Calculated properties

Calculations on Be on the In site paired with Mg on the In site in zinc-blende indium(III) phosphide (charge 0, Cs symmetry, local vibrational mode: the 7th highest of 11 found about its light atoms, in a phonon gap) with r²SCAN (remark: the defect has a further local mode, which wasn't calculated; further local modes may be missing) yield a share of the mode's kinetic energy (on the defect's Be) of 0.32, a share of the mode's kinetic energy (on a P 2.24 Å from the defect's Be) of 0.24, a share of the mode's kinetic energy (on a P 2.21 Å from the defect's Be) of 0.22, a share of the mode's kinetic energy (on a P 2.19 Å from the defect's Be, the higher in share of 2 such) of 0.04, a share of the mode's kinetic energy (on a P 2.19 Å from the defect's Be, the lower in share of 2 such) of 0.04 and an angle of the motion from a ⟨110⟩ direction (for the defect's Be) of 0 degrees.
Calculations on a C-on-Si antisite defect paired with a C-on-Si antisite defect in beta-silicon carbide (3C polytype, charge +1, Cs symmetry, local vibrational mode: the 5th highest of 5, mainly a stretch of C-C, in a phonon gap) with r²SCAN yield a share of the mode's kinetic energy (on a C 1.69 Å from the defect's C) of 0.54, a share of the mode's kinetic energy (on the defect's C with the longer distance to its nearest C) of 0.10, a share of the mode's kinetic energy (on a C 1.68 Å from the defect's C, the higher in share of 2 such) of 0.05 and a share of the mode's kinetic energy (on a C 1.68 Å from the defect's C, the lower in share of 2 such) of 0.04.
With r²SCAN, we obtain for As on Ga's site next to Be on Ga's site in zinc-blende GaAs [F-43m] (charge +1, Cs symmetry, local vibrational mode: the 3rd highest of 3) a share of the mode's kinetic energy (on the defect's Be) of 0.93, a share of the mode's kinetic energy (on an As 2.35 Å from the defect's Be) of 0.03, a share of the mode's kinetic energy (on an As 2.31 Å from the defect's Be) of 0.03 and an angle of the motion from a ⟨110⟩ direction (for the defect's Be) of 14 degrees.
With r²SCAN, we obtain for Ga on the Sn site paired with N on the O site in rutile stannic oxide (charge +4, C1 symmetry, local vibrational mode: the highest of 4 found about its light atoms) a share of the mode's kinetic energy (on the defect's N) of 0.51, a share of the mode's kinetic energy (on an O 1.26 Å from the defect's N) of 0.33, a share of the mode's kinetic energy (on an O 1.27 Å from the defect's N) of 0.16 and an angle of the motion from the c axis (for the defect's N) of 46 degrees.